{"compound": "MnAu3In", "space_group": "P2_1/m, no. 11", "method": "SevenNet-0 (machine-learned potential)", "Hill-averaged shear modulus G_H [GPa]": 9.54, "Young's modulus (Voigt–Reuss–Hill average) [GPa]": 27.76, "Poisson's ratio (Hill)": 0.455, "polycrystalline longitudinal sound velocity [km/s]": 2.900, "v_t (polycrystal) [km/s]": 0.832, "Debye temperature from elastic constants [K]": 107.1}